First-principles data

PBEsol ΔSCF on HSE06 geometries gives a Si atom (bonded to 1 O at 1.66 Å and 3 Si at 2.37 to 2.61 Å; 1.4 Å from the defect's centre; 0.9 Å into the Si from the interface) at an O vacancy (charge 0; 0.4 Å into the Si from the interface) in a stack of model 3 of the SiO2/Si(001) interface (remark: atoms' shifts narrowly missed their lab check; one small model of the interface; the frozen core made Si's shifts 12% too large in test molecules) a change in the same atom's Si 2p binding energy on introducing the defect of -0.55 eV, a Si 2p core-level shift in the initial-state approximation, with respect to the same atom in the absence of the defect of -0.06 eV and a Si 2p ΔBE, final-state part (with defect minus without, same atom) of -0.49 eV.